DFT results

With GFN1-xTB (tight binding), we obtain for B2NP (No. 8) (+1.5% (001) biaxial strain, out-of-plane dimension fixed) a hole conductivity effective mass (directional harmonic mean) of 0.464 m₀, a strain energy of 6.666 meV atom⁻¹ and an average in-plane stress (σ_xx + σ_yy)/2 (tensile > 0) of 7.726 GPa.
Calculations on ordered CsTa0.5Nb0.5O3 (No. 25) with GGA-PBEsol (remark: doubtful) yield a hole conductivity effective mass (directional harmonic mean) of 1.612 m₀.
With revTPSS, we obtain for SrSnN2 (P4/nmm) (at 20 GPa) a hole conductivity effective mass (directional harmonic mean) of 0.780 m₀.
Calculations on YAlN2 (R-3m) with r2SCAN+rVV10 yield a hole conductivity effective mass (directional harmonic mean) of 0.470 m₀.
With GGA-PBE, we obtain for Sn4Ge2SeTe5 (No. 156) ((0001) plane strained biaxially by +1.5%) a hole conductivity effective mass (directional harmonic mean) of 0.123 m₀, a strain energy of 2.755 meV atom⁻¹ and an average in-plane stress (σ_xx + σ_yy)/2 (tensile > 0) of 0.998 GPa.
With GGA-PBEsol, we obtain for ordered ZrGe0.5Si0.5O4 (No. 143) (-0.75% uniaxial deformation along [11-20]) a hole conductivity effective mass (directional harmonic mean) of 2.181 m₀, a strain energy of 0.260 meV atom⁻¹ and an axial stress under uniaxial loading (tensile positive) of -0.350 GPa.
Calculations on ordered Hf0.25Zr0.75O2 (No. 115) with vdW-DF-cx (remark: doubtful) yield a hole conductivity effective mass (directional harmonic mean) of 1.253 m₀.
With GGA-PBE, we obtain for LiBeAs (No. 129) (uniaxial strain ∥ [100]: +2%, transverse dimensions constant) a hole conductivity effective mass (directional harmonic mean) of 0.290 m₀.